First-principles data

crystal	space group	case	lab value	functional	remark	E_form [eV/atom]
PtZr₂GeSi	C2/m	-	-	r2SCAN	-	-1.05
lanthanum oxide	R3̄c	-	La2O3 (P-3m1): formation enthalpy -3.7189 eV/atom (298 K)	HSE06	-	-3.55
VWS₄	Pmma	nanosheet, 1-layer slab	-	r2SCAN+D3(BJ)	-	-0.92
Hg₂ZnSnS₄	P4̄2m	-	-	PET-OMat-S (machine-learned potential)	-	-0.28
MoTi₄C₄	I4/m	-	-	PBEsol	-	-0.78
Sr2SnO4	P42/ncm	-	-	r2SCAN	-	-2.65
Ru3Co2Cu	Amm2	-	-	r2SCAN	doubtful: it includes the strain energy of another functional's geometry	0.21
CrMo2Au12	I4/m	-	-	PBEsol	-	0.16
ZrSeS	Imma	-	-	LDA	doubtful: it includes the strain energy of another functional's geometry	-1.48
Nb₄TaHfN₆	P6̄m2	-	-	rMS-RPBEl	doubtful: it includes the strain energy of another functional's geometry	-1.07
ordered Zr₀.₅Ti₀.₅NbN₂	P3m1	-	-	HSE06	doubtful: it includes the strain energy of another functional's geometry	-1.48
Cu₆Y₆Te₂Se	P6̄2m	-	-	mBEEF	doubtful: it includes the strain energy of another functional's geometry	-0.84
CdPb₂SeTe₂	C2/m	-	-	HSE06	-	-0.48
AgHf₆Sb₂	P6̄2m	-	-	PBEsol	-	-0.34
Li2AlGaTeSe3	P1	-	-	PBEsol	-	-0.87
InGaAl2Se6	Cm	-	-	SCAN	doubtful: it includes the strain energy of another functional's geometry	-0.75